Calculations on interstitial W in monoclinic HfO2 [P21/c] (net spin 1 μB at charge +3 and 0 μB at charge +2) with HISS (remark: the host also self-traps holes; such values missed their lab check) yield an E$_{em}$^vert (h⁺ capture, initial q = +2) of 2.91 eV and a vertical excitation energy from the VBM to the defect level, initial charge state +3 of 4.74 eV.